compound & symmetry & system & theory & Cs vacancy migration barrier from a machine-learned potential [eV] \\
\hline
CsIrGe & Cmcm & ion: Cs, by: vacancy, directions: 1 & a learned potential (on structures that it relaxed and DFT didn't) & 0.39 \\